Calculated properties

compound	system	theory	remark	C_Q(¹⁷O) [MHz]
InGaZnO4 in a low-density amorphous state at 5.24 g/cm³	O atom (bonded to 2 In and 1 Zn at 1.94 to 2.08 Å), defect-free, melt-quenched sample 7	LAK on r2SCAN geometries	such values missed their lab check; a learned potential made the glass	4.70